First-principles data

formula, symmetry, case, theory, remark, result
amorphous phase of In-Ga-Zn-O with 1:1:4 cation stoichiometry, -, "Zn atom (neighbours O at 1.92, 1.97, 1.99 and 2.03 Å; H at 2.02 Å; nearest metal Zn at 2.94 Å; 2.02 Å from the defect) at interstitial H (charge 0; as H on metal; nearest metals Zn at 1.8 Å, Zn at 2.0 Å, In at 2.4 Å, Zn at 2.6 Å and In at 3.0 Å)", HSE06 on r2SCAN geometries, a learned potential made the glass; the structure isn't a minimum in HSE06; this form is never the stable one in HSE06, s-channel spin population in the atom's projector augmented-wave sphere -0.006 electrons; p-electron spin moment of the atom within its PAW sphere -0.002 electrons; l = 2 spin population in the atom's PAW augmentation sphere 0.029 electrons
C, Fd-3m, "N migration by the vacancy mechanism, path: the lowest for long-range travel, on C's site, paired with a vacancy of C, charge 0", r2SCAN meta-GGA, this method missed its lab check, "lowest principal value of the migration dipole tensor, P_saddle − ⟨P_ground⟩ with the ground state averaged over its orientations (positive when it dilates the lattice) -32.3 eV; intermediate principal value of the saddle-point elastic dipole tensor relative to the orientation-averaged ground state (positive = expansive) 4.3 eV; ΔP_max, largest principal elastic dipole of the transition state after subtracting the orientation-averaged ground-state dipole (positive for dilatation of the crystal) 12.2 eV"
α-quartz silicon dioxide, -, "Al-As pair (AlSi–AsSi), charge +1, spin 1/2, about C1 symmetry, nucleus: As with 4 O at 1.65 to 1.68 Å, part of the defect, 4.05 Å from the atom with the most spin", r2SCAN on HSE06 geometries, "HSE06, which gave the structure, may spread the hole too far", CQ(⁷⁵As) -33.0 MHz; integrated spin magnetization in the atom's Voronoi volume 0.000 electrons
bilayer of MoSSe (S-Mo-Se from the bottom) on WSe2 in AbA AcA stacking, -, "sites lettered from the bottom, anions in capitals, strained to a common lattice", DFT-LDA, not checked against measurements, ΔE_tot w.r.t. AbA BaB stacking 73.78 meV per unit cell; d_int (distance between the layers' facing atomic planes) 3.659 angstrom; electrostatic potential jump from the vacuum below to the vacuum above 626.9 mV
V_O defect in the interface region of a-HfO2 on a-InGaZn4O7, -, "0.2 Å into the amorphous HfO2 from interface 1, total charge 0, reaction: the O vacancy + H2 → 2 H on its cations", r2SCAN+rVV10, "one path at one site in one model; more than one step, with one saddle converged; not checked against measurements", forward activation energy 0.40 eV; activation energy of the reverse reaction 1.90 eV
"hydroxylated bixbyite In2O3(111), with 3.4 bridging OH per nm²", -, "reaction O-H* + SnMe4 → O-SnMe3* + CH4 (first ligand exchange), 1.78 nm² cell", r2SCAN+rVV10, not checked against measurements, "adsorption energy prior to reaction, negative for binding -0.74 eV; ΔE_rxn from the separated reactants to the separated products -0.78 eV; best-site reaction energy including product desorption, from separated reactants to separated products (best of the sites found) -1.25 eV; reaction energy from separated reactants to adsorbed products, before desorption -1.04 eV; E_des of the gaseous product 0.26 eV"
Si (silicon), "Fd-3m, #227", "(111) cleavage through a layer of substitutional Te on Si sites, 1.95 Te per nm² or 1 per 4 primitive cells of the plane, neutral cell, cut between atomic planes 2.36 Å apart, with Te in the crystal before cleaving", r2SCAN meta-GGA, on a k-mesh that may miss the band edges, computed band gap including any defect levels 0.00 eV
gaseous Zr(MeCp)2(OMe)⁻, -, anion of: methoxobis(methylcyclopentadienyl)zirconium, ωB97M-V//ωB97X-D3(BJ), more diffuse functions might bind the anion more, spin multiplicity of the ground state 1
Nb_Ta defect at the (11-20) 180° domain wall in R3c LiTaO3, -, "the Y wall, charge 0, defect at (0.5, 0.5, 0.5) of the non-polar parent's rhombohedral cell, one defect per 81 Å² of wall", HSE06 on r2SCAN+rVV10 geometries, not checked against measurements, "binding energy between defect and domain wall, Eb > 0 for attraction -0.008 eV; absolute energy difference between the two domains 0.002 eV"
tausonite (STO), -, N interstitial (N_i), DD-RSH-CAM, this charge state isn't settled, "r_min(N–O), charge state q = +3 1.23 angstrom; r_min(N–O), charge state q = +2 1.33 angstrom; r_min(N–O), charge state q = 0 1.30 angstrom; r_min(N–O), charge state q = -1 1.41 angstrom"
NiAsSe, "P213, #198", r2SCAN structure, LAK + Boltzmann transport with a constant relaxation time, the same calculation in r2SCAN missed its lab check on Hall coefficients for a constant mean free path; the mean Hall coefficient's sign depends on the scattering that is assumed, weak-field ordinary Hall coefficient at 295 K -2.51 ×10⁻¹⁰ m³/C
Mo(CH3)Cl4 adsorbed on the Mo(321) surface, -, -, r2SCAN+rVV10//rev-vdW-DF2, "the same calculation in rev-vdW-DF2 missed its lab check; some starts fell apart, so it may be short-lived", "formation energy relative to Mo(s), CH4(g), HCl(g) and H2(g) -6.14 eV"
gaseous SiHMe2, -, name: hydridodimethylsilicon, CCSD(T)//ωB97X-D3(BJ), not checked against measurements, vertical ionization energy 7.70 eV; adiabatic ionisation potential (AIP) 6.75 eV; vertical electron affinity 0.38 eV; E(neutral) − E(anion) at the anion's equilibrium geometry 1.48 eV
hydrogenated a-SiCN containing 21 atom % H (Si46N32C26H28 supercell), -, "reaction Si-C + H2O → Si-OH + H-C of one molecule with one Si-C bond, at one 1.91 Å bond picked for a low product, with the attacked Si bonded to 2 N and 2 C, and the leaving C to 1 H and 3 Si at angles of 84°, 114° and 122° to the bond, in the product", r2SCAN+rVV10, the glass is a bond-switching model, net charge on the attacked Si by Bader partitioning 3.09 e; partial charge (Bader) on the leaving C -1.42 e; net Bader charge on the reacting molecule's O -1.48 e; net atomic charge of the transferred H from Bader analysis 0.02 e
a-Al2O3 with a surface OH coverage of 7.2 per nm², -, "reaction O-H* + MoO2Cl2 → O-MoO2Cl* + HCl at a full inhibitor layer of HCOOH (bound by HCOOH + OH* → CHO2* + H2O; 4.5 per nm²), 1.11 nm² cell", r2SCAN+rVV10, not checked against measurements; one patch of a glass that a learned potential made; the slab has a lower form, ΔE_rxn (separated reactants → adsorbed products) 0.41 eV; ΔE_rxn (separated reactants → separated products) 0.32 eV
β-gallium(III) oxide, "C2/m, #12", "Sn-vacancy pair (SnGa–VGa), charge -2, on the Ga site with 4 O at 1.84 to 1.87 Å, atom: O with 2 Ga at 1.83 to 1.93 Å and 1 Sn at 2.06 Å, 1.9 Å from the defect", PBEsol ΔSCF on r2SCAN geometries, such values missed their lab check, O 1s BE shift referenced to the same crystallographic site in the pristine host -0.98 eV; O 1s binding energy minus its site-averaged value in the defect-free lattice -0.87 eV